Simulation summary

Task: estimate the MS1 result for K2PdH6 [Fm-3m] (remark: doubtful).
Answer: harmonic average of the effective mass of holes over crystal directions 3.015 mₑ

Q: What does v2-sregTM give for NiMo₃Se₈ [R-3] (remark: doubtful)?
A: The near-Fermi-level density of states (DOS, window half-width ≈ 0.4 eV) is 0.328 states/eV per atom, the spin polarization ratio near the Fermi energy is -51.09 % and the maximum local spin moment is 1.713 Bohr magnetons.